{"compound": "Si", "system": "(Se_Si + N_i) complex, charge +1, Cs symmetry, local vibrational mode: the 3rd highest of 3, mostly of atoms other than the defect's N", "method": "r2SCAN", "isotope shift of the harmonic wavenumber (¹⁵N in place of ¹⁴N at the defect's N) [cm-1]": -1.6, "isotope shift of the harmonic wavenumber (³⁰Si in place of ²⁸Si at a Si 1.76 Å from the defect's N) [cm-1]": -10.1}